Calculated properties

Ca<sub>4</sub>AuGa<sub>3</sub> [Pmm2] by DFT-PBEsol => B<sub>0</sub> 41 GPa